2H-tungsten diselenide in P6₃/mmc, #194, substitutional N on the Se site adjacent to substitutional N on the Se site, 2H polytype, at the measured lattice, charge 0, atom: Se with 3 W at 2.54 to 2.58 Å and 2 N at 3.21 to 3.22 Å, 3.2 Å from the defect / r²SCAN / ground-state q_Bader(Se) -0.56 e / shift in the QTAIM atomic charge of Se from its value in the defect-free crystal -0.01 e
O-precovered Ru(0001) (0.25 ML, hcp sites, 2×2), Se atom (in HSe; bonded to H, and to 3 Ru of the surface) of reacted H2Se (split into HSe (on Ru) and H (on Ru)), adsorbate coverage of 0.99 per nm² / r2SCAN on r2SCAN+rVV10 geometries (remark: other products may be lower) / Bader atomic charge q(Se) in the electronic ground state -0.01 e / final-state Bader charge of Se, including the core-hole charge -0.05 e / adsorbate's uptake of Bader electrons in response to core ionisation (overstates the charge transfer) 0.80